1. monoclinic Ag4InGa3Sb4 (Pm, monoclinic): HSE06 formation energy 0.10 eV per atom
2. hexagonal TaMo2C3 (P-6m2, hexagonal): SevenNet-l3i5 (machine-learned potential) formation energy -0.18 eV per atom
3. orthorhombic ZnAlNO (Pmc21, orthorhombic): RPA@r2SCAN formation energy -1.73 eV per atom
4. hexagonal BaZnOSe (P63mc, hexagonal): r2SCAN+D3(BJ) formation energy -1.99 eV per atom
5. trigonal RhPt2Sn2 (P-3m1, trigonal): SevenNet-l3i5 (machine-learned potential) formation energy -0.41 eV per atom
6. orthorhombic Ta2NiSi2 (Immm, orthorhombic): r2SCAN formation energy -0.69 eV per atom
7. tetragonal Mg3ZnS4 (P4/mmm, tetragonal): AM05 formation energy -1.20 eV per atom
8. monoclinic SnPb3S3Se (Cm, monoclinic): PET-OMat-S (machine-learned potential) formation energy -0.52 eV per atom
9. Ba2AlAu (P3m1): PBEsol formation energy -0.32 eV per atom
10. Sr2TaNbF14 (Pm): PBEsol formation energy -3.50 eV per atom
11. orthorhombic InGa6P7 (Imm2, orthorhombic): MACE-MPA-0 (machine-learned potential) formation energy -0.39 eV per atom
12. tetragonal AgCuCdGeSe4 (I-4, tetragonal): vdW-DF3-opt1 (remark: doubtful: it includes the strain energy of another functional's geometry) formation energy -0.26 eV per atom
13. orthorhombic AgAu2Cu5 (Cmmm, orthorhombic): HSE06 formation energy -0.04 eV per atom
14. orthorhombic Hf2AlSiGe (Imm2, orthorhombic): BLYP formation energy -0.39 eV per atom
15. BaAl2As2 (R-3m): PET-OMat-S (machine-learned potential) formation energy -0.62 eV per atom
16. SrSn2Ge2 (P-3m1): PET-OMat-S (machine-learned potential) formation energy -0.29 eV per atom